First-principles data

At the rev-vdW-DF2//r2SCAN+rVV10 level, the reaction 1/2 O2(g) → O(surface) on initially clean Cu(100) after adsorption of 7.9 O atoms per nm² (cell area 1.01 nm²) (remark: r2SCAN+rVV10 missed its lab check) shows a mean energy of reaction for building up this coverage from zero of -1.81 eV and an avg. reaction energy, initial coverage 3.9 nm⁻², final coverage as stated of -1.57 eV.
At the r2SCAN+rVV10 level, the reaction N(surface) + O2(g) → 2 O(surface) + 1/2 N2(g) on formerly bare TiN(100) after exchanging 5.6 N per nm² for O at 2 O per N (cell area 0.71 nm²) (remark: not checked against measurements; a rebuilt layer, which a real surface needn't reach) shows a mean energy of reaction for building up this coverage from zero of -6.17 eV.
According to rev-vdW-DF2//r2SCAN+rVV10, the reaction H2O(g) → O(surface) + H2(g) on 4H-SiC(0001), with one H on each top Si atom, after adsorbing 24.4 O per nm² (0.98 nm² cell) (remark: r2SCAN+rVV10 missed its lab check on metals; a rebuilt layer, which a real surface needn't reach; on the hexagonally stacked one of this polytype's two terraces) has a mean energy of reaction for building up this coverage from zero of -1.15 eV.
According to r2SCAN+rVV10, the reaction 1/2 O2(g) → O(surface) on initially bare Ru(10-10), after adsorbing 8.7 O per nm² (0.92 nm² cell) (remark: this method missed its lab check; r2SCAN+rVV10's magnetism here may be an artefact) has a mean energy of reaction for building up this coverage from zero of -2.81 eV and an avg. reaction energy, initial coverage 6.5 nm⁻², final coverage as stated of -2.66 eV.
At the HSE06//r2SCAN+rVV10 level, the reaction O(surface) + Cl2(g) → 2 Cl(surface) + 1/2 O2(g) on originally unterminated anatase TiO2(101) in which 5.2 oxygen atoms per nm² have each been exchanged for 2 chlorine (cell area 1.16 nm²) (remark: not checked against measurements) shows a mean energy of reaction for building up this coverage from zero of 0.31 eV.
At the r2SCAN+rVV10 level, the reaction O(surface) + 1/2 S2(g) → S(surface) + 1/2 O2(g) on rearranged form of bare β-Ga2O3(010), after replacing 10.2 O per nm² by S (cell area 1.37 nm²) (remark: not checked against measurements; a rebuilt layer, which a real surface needn't reach) shows a mean energy of reaction for building up this coverage from zero of 1.12 eV.
According to rev-vdW-DF2//r2SCAN+rVV10, the reaction HCl(g) → Cl(surface) + 1/2 H2(g) on Cl-covered AlN(10-10) at a coverage of 2.2 Cl atoms/nm², starting from the clean surface (cell area 0.93 nm²) (remark: not checked against measurements) has a mean energy of reaction for building up this coverage from zero of -0.86 eV.
At the r2SCAN+rVV10 level, the reaction HF(g) → HF(surface, split or whole) on originally adsorbate-free (111) facet of bixbyite In2O3 after an uptake of 1.7 HF per nm² (cell area 1.78 nm²) (remark: not checked against measurements) shows a mean energy of reaction for building up this coverage from zero of -2.05 eV and an avg. reaction energy, initial coverage 0.6 nm⁻², final coverage as stated of -1.99 eV.
At the r2SCAN+rVV10 level, the reaction NH2(surface) + 1/2 Cl2(g) → Cl(surface) + 1/2 N2(g) + H2(g) on β-Si3N4(0001) with 6.0 NH2 and 6.0 NH per nm², after Cl-for-NH2 exchange at 2.0 per nm² (cell area 1.50 nm²) (remark: not checked against measurements) shows a mean energy of reaction for building up this coverage from zero of -0.45 eV.
According to rev-vdW-DF2//r2SCAN+rVV10, the reaction H(surface) + HI(g) → I(surface) + H2(g) on Si0.5Ge0.5(100)-(2×1), with one H on each dimer atom, after replacing 1.6 H per nm² by I (1.23 nm² cell) (remark: r2SCAN+rVV10 missed its lab check on metals; one random arrangement of the alloy) has a mean energy of reaction for building up this coverage from zero of -1.02 eV and an avg. reaction energy, initial coverage 0.8 nm⁻², final coverage as stated of -1.02 eV.
According to RPBE//r2SCAN+rVV10, the reaction O(surface) + Cl2(g) → 2 Cl(surface) + 1/2 O2(g) on initially bare a-InGaZnO4 after replacement of 1.7 O/nm² with Cl (2 Cl per O replaced) (cell area 1.16 nm²) (remark: not checked against measurements; one patch of a glass that a learned potential made) has a mean energy of reaction for building up this coverage from zero of -1.58 eV.
According to r2SCAN+rVV10, the reaction OH(surface) + HF(g) → F(surface) + H2O(g) on surface-hydroxylated hexagonal La2O3(0001) with a rearranged, OH-bearing structure, after replacement of 5.0 × 10¹⁴ OH/cm² with F (cell area 1.20 nm²) (remark: not checked against measurements) has a mean energy of reaction for building up this coverage from zero of -0.87 eV and an avg. reaction energy, initial coverage 2.5 nm⁻², final coverage as stated of -0.81 eV.